r²SCAN predicts that ZnSiN2 [I-42d] (remark: signs depend on the cell's orientation) has an electronic contribution to the electro-optic coefficient r63 of -0.53 pm/V.
HSE06 predicts that a randomly substituted solid solution of CdGe0.25Si0.75P2 [I-42d] has a calculated bowing constant of the band gap of 0.10 eV.
HSE06 gives a defect pair of an O vacancy and N replacing O in alpha-quartz SiO2 [P3_221] (remark: N_O–v_O(+1) is lower with its parts further apart) a net magnetic moment of the defect with charge +1 of 0 μ_B.
r²SCAN predicts that Y4C2Sb [Cmcm] has a closest Y–C contact distance of 2.42 angstrom and a closest Y–Sb contact distance of 3.03 angstrom.
r²SCAN gives 193Ir Mössbauer spectroscopy of IrNi3La2Ge4 [P-4m2] an electric quadrupole splitting at the iridium nucleus of -1.12 mm/s, a main component Vzz of the EFG tensor at Ir of -7.28 ×10²¹ V/m² and an EFG asymmetry parameter η at the Ir site of 0.00.
r²SCAN predicts that Al2Ru3Sc [Cmmm] has a hyperbolic bandwidth of 0.00 eV.
GW (G0W0@r²SCAN) predicts that NaLaC2O6 [Pmc2_1] has a calculated minimum vertical gap between the valence and conduction bands of 8.10 eV, a calculated band gap with SOC of 7.97 eV and a calculated smallest direct gap including spin–orbit coupling (SOC) of 8.09 eV.
r²SCAN predicts that HgLi2GeF8 [C2/m] has an EFG asymmetry parameter η at the Li site of 0.40, a main component Vzz of the EFG tensor at Hg of -38.4 ×10²¹ V/m² and an EFG asymmetry parameter η at the Hg site of 0.75.
r²SCAN gives Ni2Mg2Sc3 [Cmmm] a Néel temperature TN of 66 K and a molecular-field ordering temperature of 86 K.
r²SCAN predicts that InY5Si2 [I4/mcm] has an ωp of 1.60 eV, a r.m.s. Fermi speed of 2.24 ×10⁵ m/s, an electrical resistivity times electron MFP of 47.2 ×10⁻¹⁶ Ω m², an ωp,min of 1.12 eV, a maximum plasma energy ħω_p of 1.80 eV and a resistivity × MFP along the best axis of 38.4 ×10⁻¹⁶ Ω m².
r²SCAN gives RbLi2Ga2(BO3)3 [P2/c] (at 600 K) a lattice thermal conductivity κL in the a direction of 1.4 W/m·K and a κL along b of 1.6 W/m·K.
r²SCAN with spin–orbit coupling gives Na3AuO2 [P42/mnm] (remark: The holes are so heavy that they may hop rather than move in bands, which the calculation assumes) an undoped electrical conductivity over relaxation time along the a axis at 900 K of 5.1e-05 ×10¹⁸ per Ω m s and a c-axis electrical conductivity per relaxation time σ/τ of the undoped material at 900 K of 5.7e-05 ×10¹⁸ per Ω m s.
r²SCAN with spin–orbit coupling gives ordered Zr0.75Ti0.25Fe2 [R3m] a m_orb(Ti) for M ∥ c of -0.023 μ_B and a Ti orbital moment for magnetization along the a axis of -0.022 μ_B.
HSE06 with spin–orbit coupling gives holes in Cu2SrO4 [I4_1/a] (remark: The holes are so heavy that they may hop rather than move in bands, which the calculation assumes) a Seebeck coefficient S at T = 900 K and doping concentration 1e+18 cm⁻³ of 908 μV/K, a Seebeck coefficient S at T = 900 K and doping concentration 1e+19 cm⁻³ of 710 μV/K, a Seebeck coefficient S at T = 900 K and doping concentration 1e+20 cm⁻³ of 511 μV/K and a Seebeck coefficient S at T = 900 K and doping concentration 1e+21 cm⁻³ of 311 μV/K.
r²SCAN+rVV10 with HSE06 band edges gives Ibam Na3AgO2(001) on P4/nmm BiOF(001) (remark: this method missed its lab check) a CBO (Na3AgO2 relative to BiOF) of 2.20 eV.
r²SCAN with spin–orbit coupling predicts that GaCo4Fe2Si [R-3m] has an anisotropy constant K of 0.016 MJ/m³ and an E_MAE of 0.0014 meV per magnetic atom.